DFT results

CuMg2GaS4 (#121), absolute temperature 600 K by r2SCAN → phonon frequency at 50% of cumulative κ_lat (grain size 100 nm) 52 cm-1, phonon frequency at 90% of cumulative κ_lat (grain size 100 nm) 147 cm-1
GaRuSbO6 (P42nm), at 600 K by r2SCAN → phonon frequency at 50% of cumulative κ_lat (grain size 100 nm) 121 cm-1, phonon frequency at 90% of cumulative κ_lat (grain size 100 nm) 259 cm-1
TiTaO4 (#109), absolute temperature 300 K by r²SCAN+U → phonon frequency at 50% of cumulative κ_lat (grain size 100 nm) 97 cm-1, phonon frequency at 90% of cumulative κ_lat (grain size 100 nm) 277 cm-1
MgRu2O6 (#162), absolute temperature 600 K by r2SCAN → phonon frequency at 50% of cumulative κ_lat (grain size 100 nm) 91 cm-1, phonon frequency at 90% of cumulative κ_lat (grain size 100 nm) 291 cm-1
Sr3CoRuO6 (C2/c), at 600 K by r²SCAN+U → phonon frequency at 50% of cumulative κ_lat (grain size 100 nm) 64 cm-1, phonon frequency at 90% of cumulative κ_lat (grain size 100 nm) 200 cm-1
MnHC2O3 (#14), absolute temperature 300 K by r2SCAN → phonon frequency at 50% of cumulative κ_lat (grain size 100 nm) 63 cm-1, phonon frequency at 90% of cumulative κ_lat (grain size 100 nm) 169 cm-1
CdS (#160), absolute temperature 300 K by r²SCAN+rVV10 → phonon frequency at 50% of cumulative κ_lat (grain size 100 nm) 50 cm-1, phonon frequency at 90% of cumulative κ_lat (grain size 100 nm) 114 cm-1
Cs4Au2BiSb (Amm2), at 300 K by r²SCAN+rVV10 → phonon frequency at 50% of cumulative κ_lat (grain size 100 nm) 19 cm-1, phonon frequency at 90% of cumulative κ_lat (grain size 100 nm) 61 cm-1
ZnMnP2O7 (#14), absolute temperature 300 K by r²SCAN+U → phonon frequency at 50% of cumulative κ_lat (grain size 100 nm) 69 cm-1, phonon frequency at 90% of cumulative κ_lat (grain size 100 nm) 205 cm-1
Sr3PbNiO6 (R-3c), at 600 K by r²SCAN+U → phonon frequency at 50% of cumulative κ_lat (grain size 100 nm) 65 cm-1, phonon frequency at 90% of cumulative κ_lat (grain size 100 nm) 215 cm-1
AgCuCr4Se8 (#216), absolute temperature 600 K by r2SCAN → phonon frequency at 50% of cumulative κ_lat (grain size 100 nm) 44 cm-1, phonon frequency at 90% of cumulative κ_lat (grain size 100 nm) 124 cm-1
K2Zr(IO3)6 (R-3), at 600 K by r2SCAN → phonon frequency at 50% of cumulative κ_lat (grain size 100 nm) 41 cm-1, phonon frequency at 90% of cumulative κ_lat (grain size 100 nm) 320 cm-1
Ca3MnN3 (Cmcm), at 300 K by r2SCAN → phonon frequency at 50% of cumulative κ_lat (grain size 100 nm) 116 cm-1, phonon frequency at 90% of cumulative κ_lat (grain size 100 nm) 239 cm-1
SrMgZnF6 (#163), absolute temperature 300 K by r2SCAN → phonon frequency at 50% of cumulative κ_lat (grain size 100 nm) 60 cm-1, phonon frequency at 90% of cumulative κ_lat (grain size 100 nm) 156 cm-1
PtSO4 (#84), absolute temperature 300 K by r2SCAN → phonon frequency at 50% of cumulative κ_lat (grain size 100 nm) 86 cm-1, phonon frequency at 90% of cumulative κ_lat (grain size 100 nm) 182 cm-1
Y3ONSe2 (#12), absolute temperature 600 K by r2SCAN → phonon frequency at 50% of cumulative κ_lat (grain size 100 nm) 84 cm-1, phonon frequency at 90% of cumulative κ_lat (grain size 100 nm) 202 cm-1
CuZn(SO4)2 (#14), absolute temperature 600 K by r2SCAN → phonon frequency at 50% of cumulative κ_lat (grain size 100 nm) 68 cm-1, phonon frequency at 90% of cumulative κ_lat (grain size 100 nm) 279 cm-1
ordered CdTe0.75S0.25 (#31), absolute temperature 300 K by r²SCAN+rVV10 → phonon frequency at 50% of cumulative κ_lat (grain size 100 nm) 29 cm-1, phonon frequency at 90% of cumulative κ_lat (grain size 100 nm) 79 cm-1
K3LiIrO4 (#15), absolute temperature 300 K by r2SCAN → phonon frequency at 50% of cumulative κ_lat (grain size 100 nm) 52 cm-1, phonon frequency at 90% of cumulative κ_lat (grain size 100 nm) 237 cm-1
Zr2Pd2InSb (I-42d), at 600 K by r2SCAN → phonon frequency at 50% of cumulative κ_lat (grain size 100 nm) 75 cm-1, phonon frequency at 90% of cumulative κ_lat (grain size 100 nm) 155 cm-1
tetragonal NaAlH4, absolute temperature 300 K by r2SCAN → phonon frequency at 50% of cumulative κ_lat (grain size 100 nm) 100 cm-1, phonon frequency at 90% of cumulative κ_lat (grain size 100 nm) 432 cm-1
Ba2LaAg5S6 (C2/m), at 300 K by r2SCAN → phonon frequency at 50% of cumulative κ_lat (grain size 100 nm) 39 cm-1, phonon frequency at 90% of cumulative κ_lat (grain size 100 nm) 131 cm-1
CrTeSe4 (C2/m), at 600 K by r²SCAN+rVV10 → phonon frequency at 50% of cumulative κ_lat (grain size 100 nm) 58 cm-1, phonon frequency at 90% of cumulative κ_lat (grain size 100 nm) 110 cm-1
CrSbS (#198), absolute temperature 600 K by r2SCAN → phonon frequency at 50% of cumulative κ_lat (grain size 100 nm) 67 cm-1, phonon frequency at 90% of cumulative κ_lat (grain size 100 nm) 108 cm-1